Computed values

ZrTaSb [Pnma] by r2SCAN meta-GGA => bandwidth of hyperbolic dispersion 0.00 eV, C* 4, lightness index L* 77, CIELAB red–green component 1, b* 4, lowest plasma energy ħω_p over all polarisations 2.67 eV
orthorhombic Y3CBi [Cmmm] by r2SCAN meta-GGA => bandwidth of hyperbolic dispersion 0.00 eV, C* 2, lightness index L* 68, CIELAB red–green component 2, b* 0.0, lowest plasma energy ħω_p over all polarisations 2.35 eV
RaY2O2 [I4/mmm] by r²SCAN+rVV10 => bandwidth of hyperbolic dispersion 0.00 eV, C* 14, lightness index L* 66, CIELAB red–green component -7, b* 13, lowest plasma energy ħω_p over all polarisations 1.15 eV
ThNiAl [P-62m] by r2SCAN meta-GGA => bandwidth of hyperbolic dispersion 0.00 eV, C* 4, lightness index L* 79.9, CIELAB red–green component 4, b* 0.0, lowest plasma energy ħω_p over all polarisations 2.21 eV
orthorhombic CoWB [Pnma] by r2SCAN meta-GGA => bandwidth of hyperbolic dispersion 0.00 eV, C* 5, lightness index L* 80.7, CIELAB red–green component -1, b* 5, lowest plasma energy ħω_p over all polarisations 1.65 eV
orthorhombic AlCr3B4 [Pmmm] by r2SCAN meta-GGA => bandwidth of hyperbolic dispersion 0.00 eV, C* 6, lightness index L* 76, CIELAB red–green component -2, b* 5, solar absorption efficiency of a flat surface 46 %
rhombohedral CuRh4 [R-3m] by r2SCAN meta-GGA => bandwidth of hyperbolic dispersion 0.00 eV, C* 3, lightness index L* 91, CIELAB red–green component 1, b* 3, lowest plasma energy ħω_p over all polarisations 6.39 eV
Cu2ZrTe3 [C2/m] by r²SCAN+rVV10 => bandwidth of hyperbolic dispersion 0.00 eV, C* 2, lightness index L* 70, CIELAB red–green component 0.00, b* 2, solar absorption efficiency of a flat surface 61 %
cubic Pd3Ni8As4 [Fm-3m] by r2SCAN meta-GGA => bandwidth of hyperbolic dispersion 0.00 eV, C* 7, lightness index L* 77, CIELAB red–green component 0.00, b* 7, lowest plasma energy ħω_p over all polarisations 1.19 eV
hexagonal Cu3Ni2Ba [P6/mmm] by r2SCAN meta-GGA => bandwidth of hyperbolic dispersion 0.00 eV, C* 1, lightness index L* 77.4, CIELAB red–green component 0.00, b* -1, lowest plasma energy ħω_p over all polarisations 3.97 eV
monoclinic Zr5O2 [C2/c] by r2SCAN meta-GGA => bandwidth of hyperbolic dispersion 0.00 eV, C* 2, lightness index L* 76.3, CIELAB red–green component -1, b* 1, lowest plasma energy ħω_p over all polarisations 1.72 eV
cubic Ru3Si7 [Im-3m] by r2SCAN meta-GGA => bandwidth of hyperbolic dispersion 0.00 eV, C* 12, lightness index L* 59.7, CIELAB red–green component 4, b* -11, lowest plasma energy ħω_p over all polarisations 2.99 eV
orthorhombic AlPd2 [Pnma] by r2SCAN meta-GGA => bandwidth of hyperbolic dispersion 0.00 eV, C* 9, lightness index L* 82.3, CIELAB red–green component 0.00, b* 9, lowest plasma energy ħω_p over all polarisations 3.90 eV
Mn5Ir [Cmmm] by r2SCAN meta-GGA => bandwidth of hyperbolic dispersion 0.00 eV, C* 1, lightness index L* 79, CIELAB red–green component -1, b* 1, lowest plasma energy ħω_p over all polarisations 2.36 eV
Zr3AlC2 MAX phase [P63/mmc] by r²SCAN+rVV10 => bandwidth of hyperbolic dispersion 0.00 eV, C* 1, lightness index L* 73, CIELAB red–green component -1, b* 0.0, lowest plasma energy ħω_p over all polarisations 1.73 eV
monoclinic Ti8C3N4 [C2/m] by r²SCAN+rVV10 => bandwidth of hyperbolic dispersion 0.00 eV, C* 11, lightness index L* 75, CIELAB red–green component 4, b* 10, lowest plasma energy ħω_p over all polarisations 3.51 eV
hexagonal Y5Ge3 [P63/mcm] by r2SCAN meta-GGA => bandwidth of hyperbolic dispersion 0.00 eV, C* 3, lightness index L* 73, CIELAB red–green component 3, b* -2, lowest plasma energy ħω_p over all polarisations 1.65 eV
orthorhombic Ni5Ta [Cmmm] by r2SCAN meta-GGA => bandwidth of hyperbolic dispersion 0.00 eV, C* 3, lightness index L* 81, CIELAB red–green component 2, b* -3, lowest plasma energy ħω_p over all polarisations 2.98 eV
orthorhombic SnPd5Te2 [Pbam] by r2SCAN meta-GGA => bandwidth of hyperbolic dispersion 0.00 eV, C* 9, lightness index L* 80, CIELAB red–green component 2, b* 9, lowest plasma energy ħω_p over all polarisations 3.42 eV
tetragonal TaScGe [P4/nmm] by r²SCAN+rVV10 => bandwidth of hyperbolic dispersion 0.00 eV, C* 2, lightness index L* 76, CIELAB red–green component 1, b* 1, lowest plasma energy ħω_p over all polarisations 2.47 eV
Sc3P [Pnma] by r²SCAN+rVV10 => bandwidth of hyperbolic dispersion 0.00 eV, C* 9, lightness index L* 73, CIELAB red–green component 3, b* 9, lowest plasma energy ħω_p over all polarisations 1.03 eV
rhombohedral RuZr6O [R-3] by r2SCAN meta-GGA => bandwidth of hyperbolic dispersion 0.00 eV, C* 2, lightness index L* 80, CIELAB red–green component 0.00, b* 2, lowest plasma energy ħω_p over all polarisations 2.70 eV
cubic CdZr3O [Pm-3m] by r2SCAN meta-GGA => bandwidth of hyperbolic dispersion 0.00 eV, C* 6, lightness index L* 75.7, CIELAB red–green component 0.00, b* -6, lowest plasma energy ħω_p over all polarisations 3.26 eV
cubic Ga3OsTb [Pm-3m] by r2SCAN meta-GGA => bandwidth of hyperbolic dispersion 0.00 eV, C* 2, lightness index L* 76, CIELAB red–green component 0.00, b* -2, lowest plasma energy ħω_p over all polarisations 3.56 eV